formula & case & method & remark & ²H quadrupole coupling e²qQ/h (C_Q), average magnitude over 32 sites [MHz] & magnitude of the ²H NQCC C_Q, lowest of 32 sites [MHz] & largest ²H NMR quadrupolar coupling magnitude C_Q in a set of 32 sites [MHz] & SD (1σ) of abs(C_Q) for ²H over 32 sites [MHz] & size of the quadrupole coupling C_Q of ²H, mean over the 5 sites where its O is bonded to 2 In [MHz] & site-averaged ²H NMR quadrupolar coupling magnitude C_Q (9 sites whose oxygen is bonded to 2 indium and 1 gallium neighbours) [MHz] \\
\hline
indium gallium oxide (amorphous, 1 In per 1 Ga) & hydroxyl's H at interstitial H (charge +1) & DFT-r2SCAN & such values missed their lab check, which had only other elements; a learned potential made the glass; some sites include a lasting rearrangement of the glass & 0.222 & 0.055 & 0.297 & 0.057 & 0.252 & 0.210 \\